With HSE06-D3(BJ)//r2SCAN+rVV10 with a ωB97M-V cluster correction, we obtain for the reaction SnCl2(g) → SnCl2* (addition to dangling bonds; the Sn atom bridges the two sites) at the two atoms of one dimer (bare Si and bare Si) on (001)-oriented Si with an otherwise H-saturated 2×1 surface reconstruction (cell area 2.36 nm²) (remark: not checked against measurements; one of the step's bonds has already formed) an adsorption energy before reaction (negative if bound) of -1.42 eV.

With r2SCAN+rVV10, we obtain for the reaction O-H* + SiH2Me2 → O-SiHMe2* + H2 (first ligand exchange) on amorphous SiO2 with 4.1 OH per nm² (1.45 nm² cell) (remark: not checked against measurements; one patch of a glass that a learned potential made) an adsorption energy before reaction (negative if bound) of -0.60 eV, a reaction energy (from the separated reactants to the separated products) of -1.27 eV, a reaction energy (from the separated reactants to the separated products, at the best site found) of -1.35 eV, a reaction energy (from the separated reactants to the adsorbed products, before desorption) of -1.31 eV and a desorption energy of the gaseous product of 0.04 eV.